Calculated properties

DFT (r2SCAN) run on CaScIn in P63/mmc finished: shear elastic modulus = 36.8 GPa, modulus of elasticity in tension = 87.9 GPa, Poisson's ratio = 0.19, ρ = 4.16 g/cm^3, bulk modulus B = 46.3 GPa, A^U = 0.18
DFT (r2SCAN) run on Mo₄Sc in I4/m finished: Drude plasma energy ħΩ_p = 5.13 eV, square root of the mean-square Fermi velocity = 4.45 ×10⁵ m/s, ρλ = 9.19 ×10⁻¹⁶ Ω m², ωp,min = 4.92 eV, maximum plasma frequency = 5.54 eV, resistivity × MFP along the best axis = 8.16 ×10⁻¹⁶ Ω m²
DFT (r2SCAN) run on Sn₈Pd₂Ni in P1̄ finished: average net Bader charge per Ni atom = -0.56 e, average net Bader charge per Pd atom = -0.74 e, average net Bader charge per Sn atom = 0.26 e
DFT (r2SCAN) run on Al₂Ag₂GeS₆ in C2/m finished: zz component of the Ag electric-field-gradient tensor in its principal axis system = -19.2 ×10²¹ V/m², Ag quadrupolar asymmetry parameter ηQ = 0.12, zz component of the Al electric-field-gradient tensor in its principal axis system = 1.08 ×10²¹ V/m², Al quadrupolar asymmetry parameter ηQ = 0.10, magnitude of the Al quadrupole coupling constant = 3.83 MHz, maximum aluminum nuclear quadrupole resonance (NQR) frequency = 1.15 MHz
r2SCAN+rVV10 shifted to the HSE06 gap run on YLaNBr₃ in C2/m finished: refractive index for 589 nm light polarised at an angle of 17° to the a-axis = 2.09, nb(589 nm) = 2.12, refractive index (589 nm, 47° from c) = 2.17
r2SCAN+rVV10 run on GaHg₂CuSe₄ in I4̄2m finished: magnitude of the Ga quadrupole coupling constant = 6.09 MHz, maximum gallium nuclear quadrupole resonance (NQR) frequency = 3.05 MHz, zz component of the Se electric-field-gradient tensor in its principal axis system = 11.4 ×10²¹ V/m², Se quadrupolar asymmetry parameter ηQ = 0.53
r2SCAN+rVV10 run on Hf₈CaS₁₆ in P3̄m1 finished: electronic density of states N(EF) with SO coupling = 0.34 per eV per atom, E_coh with spin-orbit coupling = 5.92 eV per atom
r2SCAN+rVV10 run on PuAgKTeSe₂ in P2₁/m finished: net magnetization = 0.7 μB/atom
r2SCAN + SOC run on AcTlTe₂ in R3̄m finished: SOC-induced valence-band spin splitting = 0.00 meV, spin-splitting parameter α of the valence band = 0.00 eV Å, SOC-induced conduction-band spin splitting = 0.00 meV, conduction-band spin-splitting coefficient α = 0.00 eV Å
DFT (r2SCAN) run on Ti₂CBi in P6₃/mmc finished: density of states at the Fermi level = 0.75 per eV per atom
r2SCAN+rVV10 run on AgTe2Se4 in P-1 finished: average volume per atom = 27 A^3/atom
DFT (r2SCAN) run on BiCa₃Na₂O₆ in C2/m finished: average net Bader charge per Na atom = 0.86 e, average net Bader charge per Ca atom = 1.54 e, average net Bader charge per Bi atom = 2.01 e, average net Bader charge per O atom = -1.39 e